Cr4ZrSe8 in P-3m1, on the lattice of Cr4TiSe8
functional: PBEsol+DMFT
largest lasting moment of a d shell in the paramagnet: 2.994 μB
largest instantaneous moment of a d shell: 3.266 μB

InCuFe2S4 in I-42m, +0.75% biaxial strain in the (001) plane
functional: PBEsol+DMFT
largest lasting moment of a d shell in the paramagnet: 2.888 μB
largest instantaneous moment of a d shell: 3.032 μB